First-principles data

## antiperovskite TlSc3C, n-type conduction
HSE06 with spin–orbit coupling results
thermoelectric power at room temperature and a carrier density of 1e+18 cm⁻³: -43 uV/K
thermoelectric power at room temperature and a carrier density of 1e+19 cm⁻³: -49 uV/K
thermoelectric power at room temperature and a carrier density of 1e+20 cm⁻³: -64 uV/K
thermoelectric power at room temperature and a carrier density of 1e+21 cm⁻³: -43 uV/K

## rhombohedral KIO3 (R3m)
DFT-r2SCAN results
second-order elastic constant C11: 53.0 GPa
second-order elastic constant C12: 20.1 GPa
second-order elastic constant C13: 18.7 GPa
second-order elastic constant C33: 27.6 GPa
second-order elastic constant C44: 19.0 GPa
second-order elastic constant C14: 4.9 GPa